First-principles data

Ag7Cu (P4/mmm)
functional: GFN1-xTB (tight binding)
volume: 18.3 Å³ per atom

MnTiVTe4 (Cm, No. 8)
functional: DFT (PBEsol)
remark: not the ground state
E_f: -0.39 eV atom⁻¹

YSe (F-43m)
functional: SCAN
DOS within ~0.2 eV of EF: 0.536 states/eV per atom
average Fermi velocity: 5.671 10⁵ m/s
total energy with respect to the NaCl-type structure: 414.3 meV atom⁻¹

C18H8N4O2 (P2_1/c, No. 14), at 2 GPa
functional: r2SCAN+D3(BJ)
longest center-to-vertex distance in the H coordination polyhedron: 1.082 Å
ΔV/V0: -8.940 %